Crystal; Symmetry; System; Functional; Remark; Result
Ac₃Se₂Sn; No. 164; -; r²SCAN+rVV10; -; net magnetic moment 0.0 μB/atom
Pr2Ni3Ge5; Ibam; -; r2SCAN meta-GGA; 4f moments left out; net magnetic moment 0.0 μB/atom
CdTe₃Zn₂; No. 44; -; r²SCAN+rVV10; -; volume 30 Å³/atom
Mo9NiSi6; I-42m; -; r²SCAN, from the optical spectrum; -; plasma energy of the free electrons 2.20 eV
Bi₂SbSe₄; No. 12; -; G0W0 from r²SCAN; -; "lifetime of electrons at 2 eV by G0W0 6.4 fs; inelastic mean free path of electrons at 2 eV by G0W0 2.2 nm; inelastic mean free path of electrons at 5 eV by G0W0 1.7 nm; lifetime of holes at 2 eV by G0W0 13.9 fs; inelastic mean free path of holes at 2 eV by G0W0 3.9 nm"
N₃PSi; No. 31; -; TASK; -; calculated excess of the least direct gap over the band gap in TASK 0.19 eV
Ga₄Se₇Sn; No. 7; -; Boltzmann equation in r²SCAN+rVV10; -; "share of the lattice thermal conductivity that is tunnelling between modes at 300 K by the Boltzmann equation in r2SCAN 20.19 %; ratio of the best direction's lattice thermal conductivity to the worst's at 300 K by the Boltzmann equation in r2SCAN 1.51; lattice thermal conductivity in its worst direction at 300 K by the Boltzmann equation in r2SCAN 0.58 W/(m K); mean width of the phonons, as a share of their frequency, at 300 K by the Boltzmann equation in r2SCAN 3.36 %; mean lattice thermal conductivity at 300 K by the Boltzmann equation in r2SCAN 0.71 W/(m K)"
Ga₂Mg₂Se₅; No. 164; -; HSE06 hybrid DFT; -; calculated band gap 1.4 eV
Dy6NpO12; R-3; -; r2SCAN meta-GGA; -; bulk modulus 154 GPa
AsIn₃S₃; No. 160; temperature: 300; Boltzmann equation in r²SCAN; -; "mean lattice thermal conductivity in r2SCAN at 300 K 8.25 W/(m K); lattice thermal conductivity in its worst direction at 300 K by the Boltzmann equation in r2SCAN 7.91 W/(m K); ratio of the best direction's lattice thermal conductivity to the worst's at 300 K by the Boltzmann equation in r2SCAN 1.13; mean width of the phonons, as a share of their frequency, at 300 K by the Boltzmann equation in r2SCAN 1.25 %; share of the lattice thermal conductivity that is tunnelling between modes at 300 K by the Boltzmann equation in r2SCAN 1.31 %"
InTe₂ (001) surface; No. 63; -; r2SCAN meta-GGA; -; surface energy 0.2 J/m2
K₂O₇Sn₃; No. 62; -; r2SCAN meta-GGA; -; formation energy -1.9 eV/atom
Sn5S6; C2/m; -; r²SCAN+rVV10; -; formation energy -0.4 eV/atom
La₂O₄Pt; No. 64; -; r²SCAN+rVV10; -; "shear modulus 31 GPa; Young's modulus 87 GPa"
K3SbO4; P2/c; (10-1) surface; r2SCAN meta-GGA; -; surface energy 0.3 J/m2
Ba2AuBi; Fm-3m; wavelength: 850, thickness: 1500, diameter: 30, bias: 3, gap: HSE06, bands: hse06, electron mobility: 150, hole mobility: 110; HSE06, with r²SCAN's spin-orbit correction; with an input set by hand; calculated band gap in the photodiode 0.56 eV
beta-BaO₈P₂Zr (0001) surface; -; -; r2SCAN meta-GGA; -; surface energy 0.6 J/m2
In₇Te₁₀; No. 155; -; HSE06 hybrid DFT; -; calculated band gap 1.7 eV
mu-Fe₇Nb₆; -; -; r2SCAN meta-GGA; -; "shear modulus 91 GPa; Young's modulus 232 GPa"
AsN₂Ti₃; No. 194; -; r2SCAN meta-GGA; -; formation energy -1.5 eV/atom
Ge₃O₈Si; No. 154; -; Boltzmann equation in r²SCAN; -; "share of the lattice thermal conductivity that is tunnelling between modes at 300 K by the Boltzmann equation in r2SCAN 10.00 %; ratio of the best direction's lattice thermal conductivity to the worst's at 300 K by the Boltzmann equation in r2SCAN 2.40; lattice thermal conductivity in its worst direction at 300 K by the Boltzmann equation in r2SCAN 3.62 W/(m K); mean width of the phonons, as a share of their frequency, in r2SCAN at 300 K 1.6 %; mean lattice thermal conductivity in r2SCAN at 300 K 5.31 W/(m K)"
O₃SiZr; No. 148; -; r²SCAN+U+rVV10; -; lattice thermal conductivity in its best direction at 300 K by the Boltzmann equation in r2SCAN+U 8.63 W/(m K)
Al₃As₂CuSe₂; No. 115; -; DD-RSH-CAM with spin-orbit coupling; -; calculated excess of the least direct gap over the band gap by DD-RSH-CAM 0.00 eV
Al₉Ca₅; No. 166; -; r²SCAN with the coupling to phonons; -; Sommerfeld coefficient γ in r2SCAN 19.09 mJ/(mol K²)
AgAlSSe; No. 9; -; r2SCAN meta-GGA; -; net magnetic moment 0.0 μB/atom
PrAgZn; Imm2; -; r2SCAN meta-GGA; -; bulk modulus 65 GPa
AsBi₃Te₆; No. 160; -; HSE06 hybrid DFT; -; calculated band gap 0.8 eV
xenotime-type AsDyO₄; -; -; r2SCAN meta-GGA; 4f moments left out; net magnetic moment 0.0 μB/atom
Ba2Cu2S3; C2/m; -; HSE06 hybrid DFT; -; net magnetic moment 0.0 μB/atom
Ba2MgTe3; Pnma; -; a photodiode's simulation (drift-diffusion, with HSE06's gap and AMSET on r²SCAN's bands); -; "photodiode bandwidth 1.72 GHz; bandwidth-efficiency product 1.72 GHz; saturation current density 120.4 A/cm²; quantum efficiency at 248 nm 100 %"
Ba3Ge2Sb4; P21/c; -; r2SCAN meta-GGA; -; electronic permittivity 12.06
AsCdInS; No. 160; -; r²SCAN+rVV10; -; lattice thermal conductivity in its best direction at 300 K by the Boltzmann equation in r2SCAN 12.88 W/(m K)